Crystal	Space group	System	Method	Remark	Energy per unit cross-sectional area to cleave into two relaxed surfaces [J m⁻²]
Mo	Im-3m	cleavage through a sheet of Sc on Mo sites in the (100) plane, 2.52 Sc per nm² or 1 per 4 primitive cells of the plane, neutral cell, cut between atomic planes 1.58 Å apart	r2SCAN+rVV10 on r2SCAN geometries	not checked against measurements; r2SCAN probably overstates the clean faces' magnetism	6.81